HSE06 predicts that Ni migration by the vacancy mechanism in wurtzite BeO [P63mc] (path: the lowest for long-range travel within one plane, on Be's site, paired with a vacancy of Be, charge -2) (remark: a rival form or path lies close; the supercell may bias an open shell's anisotropy; not checked against measurements) has a ∂Em/∂ε_biax in the (001) plane, tensile strain positive of -136 meV/%, a minimum strain derivative of the migration barrier over orientations, uniaxial stress along [100] (tensile strain positive) of -117 meV/% and a max. dE_m/dε over orientations (uniaxial stress ∥ [100], tensile ε > 0) of 23 meV/%.